DFT results

Q: What does r²SCAN give for a Zn atom (bonded to 3 O; to 4 O without the defect; 2.39 Å from the defect) at an O vacancy (charge +2; the missing O was bonded to 1 In and 2 Zn; nearest metals Zn at 2.0 Å, In at 2.1 Å, Zn at 2.4 Å, Zn at 3.4 Å and Zn at 3.4 Å) in amorphous In-Zn-O with In:Zn = 1:1 (remark: such values missed their lab check; a learned potential made the glass; includes a lasting rearrangement of the glass)?
A: The C_Q(⁶⁷Zn) is 56.8 MHz and the quadrupole asymmetry parameter η is 0.29.

Task: estimate the PBEsol on HSE06 geometries result for S on N's site next to a vacancy of N in wurtzite GaN (space group P63mc) (charge +1, spin 1/2, about C1 symmetry, nucleus: Ga with 4 N at 1.94 to 1.95 Å, 5.46 Å from the atom with the most spin).
Answer: CQ(⁶⁹Ga) 3.01 MHz and net spin within the atom's Voronoi cell 0.006 electrons

Task: estimate the RPBE//r2SCAN+rVV10 result for the reaction HfBr* + F* + SiBr4(g) → HfBr2* + SiFBr3(g) at a top Hf atom (originally bonded to 6 F; already out on the surface, 6.3 Å from its lattice site) on F-covered monoclinic HfO2(-111), 18.3 F atoms/nm² (rebuilt surface geometry, in-plane cell area 1.31 nm²) (remark: not checked against measurements; the surface has many rebuilt forms, and lower ones may exist; the surface is metastable, as it has a lower form).
Answer: energy of reaction for ligand uptake -0.06 eV

Task: estimate the harmonic transition-state theory on optB88-vdW//rev-vdW-DF2 result for the reaction Ti(N(CH3)2)2Cl2* + H* → Ti(N(CH3)2)Cl2* + HN(CH3)2* on Si-terminated C49-TiSi2(021) (axes a < c < b) (remark: the same calculation in rev-vdW-DF2 missed its lab check on barriers).
Answer: base-10 logarithm of the per-site forward rate constant in s⁻¹ at 200 °C and unit coverages -5.7, base-10 logarithm of the per-site forward rate constant in s⁻¹ at 300 °C and unit coverages -2.4, base-10 logarithm of the per-site forward rate constant in s⁻¹ at 400 °C and unit coverages 0.0 and base-10 logarithm of the per-site reverse rate constant in s⁻¹ at 300 °C and unit coverages -1.7

Task: estimate the HISS result for an H interstitial defect near the HfO2–GaN(0001) interface (5.1 Å into the GaN from interface 2, the N face, (000-1), of GaN against HfO2, bonded to 1 N at charge +1, bonded to 3 Ga at charge -1, Fermi level at the VBM of GaN, against H2 molecules) (remark: one site in one model; not checked against measurements).
Answer: defect formation energy in charge state +1 -1.77 eV, defect formation energy in charge state 0 3.13 eV and defect formation energy in charge state -1 5.37 eV

Task: estimate the HSE result for Cu substituting for La in hexagonal La2O3 (M_tot = 0 μ_B at q = 0, M_tot = 1 μ_B at q = -1) (remark: it has rearranged away from the named sites; such barriers missed their lab check, and real ones can be far lower).
Answer: classical barrier for electron capture at charge state 0 (configuration-coordinate diagram) 1.29 eV and Marcus-theory energy barrier to electron capture, initial charge 0 1.23 eV

Q: What does r²SCAN give for an In atom (bonded to 5 O and 1 H; to 6 O without the defect; 2.16 Å from the defect) at an O vacancy holding one H (charge +1; as H on metal; the missing O was bonded to 2 In and 2 Ga; nearest metals Ga at 2.0 Å, In at 2.0 Å, In at 2.2 Å, Ga at 2.5 Å and Ga at 3.7 Å) in amorphous In-Ga-O with In:Ga = 2:1 (remark: not checked against measurements; a learned potential made the glass; without the cell's charged background, about 0.2 eV higher per unit of positive charge; with the core hole its sign may differ)?
A: The In 1s binding energy shift without final-state effects, relative to the In average in the defect-free film is 0.09 eV and the initial-state indium 1s core-electron binding energy minus that of the same atom without the defect is 0.26 eV.

Task: estimate the r2SCAN+rVV10 result for a free-standing (211) film of 5 cation layers cut from antipolar orthorhombic (Pbca) ZrO2 (indexed on a 10.1 × 5.3 × 5.1 Å cell, with 4 × (O replaced by NH) on each face per 91 Å² cell) (remark: not checked against measurements; sensitive to the arrangement of H).
Answer: absolute vacuum-level difference between the two surfaces 0.00 eV and IE shift vs. bare film (from bulk Ev, avg. of both faces) -0.87 eV

Task: estimate the PBEsol on HSE06 geometries result for an O vacancy (charge +2; 3.2 Å into the amorphous SiO2 from the interface; nearest its centre are O at 2.5 Å, Si at 2.8 Å and O at 3.0 Å) in a stack of all-amorphous SiO2-on-InGaZnO4 stack (remark: atoms' shifts narrowly missed their lab check; one small model of the interface; includes a wider rearrangement of the stack; atoms move off their sites).
Answer: defect-induced initial-state Si 2p CLS of a single atom at 3.8 Å from the centre of the defect 0.90 eV, defect-induced chemical shift of the oxygen 1s binding energy (initial state, one atom, lower-valued of 2 environments at 3.8 Å from the defect centre) 1.01 eV, initial-state O 1s core-level shift (CLS) in binding energy due to the defect for a single atom at 3.8 Å from its centre (higher in value of 2 inequivalent sites there) 1.13 eV, defect-induced initial-state Si 2p CLS of a single atom at 3.9 Å from the centre of the defect 1.48 eV and defect-induced initial-state O 1s CLS of a single atom at 4.0 Å from the centre of the defect 0.55 eV

Task: estimate the RPBE ΔSCF on r2SCAN+rVV10 geometries result for a surface Pt atom (bonded to 9 Pt, and to O of the adsorbate; 0.1 Å above the adsorbate-free surface's top heavy atom) beside intact adsorbed HCOOH on bare Pt(111) (coverage 0.94 per nm²).
Answer: Pt 4f7/2 core-level binding energy relative to EF (calibrated against one experimental peak) 71.02 eV and Pt 4f7/2 BE shift from the substrate signal -0.05 eV

Task: estimate the r2SCAN+rVV10 result for the etch step (*Ge)2(*GeH)Ge(SH) + HCl(g) → (*Ge)2(*GeH)GeCl + H2S(g) (HCl replacing SH) on Ge(100)-2×1 with each dimer capped by one SH and one H and all SH aligned along one side of the row (the Ge atom with initial neighbours S 2.27 Å, Ge 2.45 Å, Ge 2.46 Å, Ge 2.51 Å, cleaving its 2.27 Å bond, 1.28 nm² slab cell) (remark: its k-points omit Γ, so the gap may be too wide).
Answer: highest occupied level of the slab relative to the vacuum level before reaction -5.39 eV, position of the slab's lowest empty level prior to reaction, with the vacuum level set to zero -4.02 eV and slab HOMO energy vs. vacuum after reaction, with any gas-phase product removed -5.49 eV

Task: estimate the vdW-DF2 result for octafluorocyclobutane adsorbed on bare Ta(110) (molecular adsorption, coverage 0.81 nm⁻²) (remark: the same calculation in r2SCAN+rVV10 missed its lab check).
Answer: adsorption energy E_ads (negative = exothermic) -0.30 eV